Calculated properties

We ran TASK on the oxygen-vacancy–nitrogen complex near the interface of amorphous-HfO2-capped monolayer MoS2 (a-HfO2 side of interface 1, d = 1.1 Å) (remark: one site in one model; one charge is only metastable; the same calculation in HSE06 missed its lab check) and found that its +1/-1 transition energy above the valence-band top of single-layer MoS2 is 1.98 eV. We ran r2SCAN+rVV10 on the sulfur-vacancy–hydrogen complex near the interface of amorphous-Al2O3-capped monolayer MoS2 (1L-MoS2 side of interface 1, defect-interface separation 1.5 Å) (remark: one site in one model; one charge is only metastable; the same calculation in HSE06 missed its lab check) and found that its -1/-2 transition energy above the valence-band top of single-layer MoS2 is 2.08 eV.